Simulation summary

Crystal; Functional; Shortest interatomic distance across the interface [angstrom]; Potential step due to the interface dipole [eV]
R-3m Bi(01-12) on F-43m BeS(110); r2SCAN+rVV10; 3.46; -0.0689